Simulation summary

Calculations on a neutral Nb antisite on the Ru site (Nb_Ru) in tetragonal MoNb2Ru (P4/mmm) (32-atom cell, from the pure elements) with MS2 (remark: doubtful: it includes the strain energy of another functional's geometry) yield an E_form of 0.5 eV. With r2SCAN+SOC, we obtain for the (11-20) surface of InBiTe2 (R3m) (8.8 Å film) a calculated energy band gap of 0.5 eV. Calculations on Cl on the Te site (Cl_Te) (site 5 of 6) in orthorhombic Cd3Te8Zn5 (Pmm2) (1 in 16) with r2SCAN meta-GGA (remark: doubtful) yield a substitution energy E_sub of 0.4 eV. With WC, we obtain for tetragonal Fe2PdPtSi2 (P4mm) a D(E) averaged from about 0.4 eV below to about 0.4 eV above E_F of 0.674 states/eV per atom, a spin polarization near E_F of -65.91 % and a maximum site-projected spin moment of 1.836 μB. Calculations on a (100) slab of monoclinic AgNiO2 (C2/m) (10.4 Å film) with r2SCAN+rVV10 yield a maximum site-projected spin moment of 0.828 μB. With r2SCAN meta-GGA, we obtain for stannite Cu2GeHgTe4 (I-42m) an atomic volume of 29 Å³/atom. Calculations on a (11-20) slab of rhombohedral CdHg4Se2Te3 (R3m) (9.0 Å film) with HSE12s (remark: doubtful: the cells may differ in a second way, such as a distortion that only some of them made, so their differences needn't come from the stated change) yield an ionisation energy of 5.7 eV. With r2SCAN+SOC, we obtain for orthorhombic Ge6Mo2Ti (C222) a D(E) averaged from about 0.4 eV below to about 0.4 eV above E_F of 0.372 states/eV per atom. Calculations on a (110) slab of tetragonal Al4PdSi (I41/amd) (8.4 Å film) with r2SCAN meta-GGA yield a work function of 4.5 eV. With r2SCAN+rVV10, we obtain for the (10-10) surface of V2Mo3Cr4 (P-3m1) (14.5 Å film) a work function of 4.2 eV. With DFT-LDA, we obtain for a (100) slab of orthorhombic MnTiV2 (Immm) (8.8 Å film) a work function of 3.7 eV. Calculations on a (010) slab of monoclinic Hf2NiSi2 (C2/m) (7.7 Å film) with HSEsol (remark: doubtful: it includes the strain energy of another functional's geometry) yield a surface energy per unit area of 2.8 J m⁻². Calculations on the (10-10) surface of Pd4Cu3Ga2 (P-3m1) (14.5 Å film) with HISS yield a D(E) averaged from about 0.2 eV below to about 0.2 eV above E_F of 0.207 states/eV per atom. With DFT (PBEsol), we obtain for a (11-20) slab of rhombohedral CGaV2 (R-3m) (5.8 Å film) a D(E) averaged from about 0.2 eV below to about 0.2 eV above E_F of 0.718 states/eV per atom. Calculations on a neutral Se self-interstitial (Se_i) in rhombohedral Cd5PbSe6 (R3) (24-atom cell, from the pure elements) with DFT-LDA (remark: doubtful: it includes the strain energy of another functional's geometry) yield an E_form of 0.7 eV. Calculations on a neutral Mg antisite on the Sb site (Mg_Sb) (site 3 of 3) in tetragonal La2MgNi3Sb4 (P-4m2) (30-atom cell, from the pure elements) with DFT (PBEsol) yield an E_form of 2.1 eV.